First-principles data

* rutile germanium dioxide (P42/mnm), missing Ge atom (V_Ge), charge 0, spin 1, about Cs symmetry, nucleus: Ge with 6 O at 1.78 to 2.13 Å, 2.83 Å from the atom with the most spin: HSE06 (remark: a lower, rearranged state exists; the state is in doubt; the ground state is unsure; the sign means little, as η is near 1) e²qQ/h of ⁷³Ge 20.1 MHz, nuclear quadrupole coupling asymmetry η 0.97